TaCuK2Se4 (Fddd)
functional: an optimally tuned hybrid (PBE-based, with a spin-orbit correction)
offset of the lowest direct gap above the band gap, calculated with the optimally tuned hybrid: 0.10 eV